First-principles data

GGA-PBEsol predicts that Y2ScPt6Pd3 (C2/m) ((010) plane strained biaxially by +1.5%, remaining dimensions unchanged) has a density of states N(E) averaged over approximately E_F ± 0.4 eV of 0.701 states/eV per atom, a strain energy of 9.474 meV/atom and an average in-plane normal stress (+ tensile, − compressive) of 5.926 GPa.